DFT results

We ran r2SCAN on oxygen at an interfacial interstitial position in the NiSi(101)/Si(111) contact (1.95×10¹⁴ per cm²) (remark: another sort of site lies lower; an idealized interface; this method failed its lab check) and found that its relative energy of an interstitial in bulk silicon (main interface site as zero) is 0.60 eV, its energy change on moving from the main interface site to an interstitial site in the interface is 0.00 eV, its site energy w.r.t. the main interface site (substituting for Si, 1st NiSi atomic layer) is -0.03 eV, its ΔE (interstitial in NiSi interior minus main interface site) is 3.19 eV and its relative energy (Ni site in bulk-like NiSi vs. main interface site) is 2.39 eV.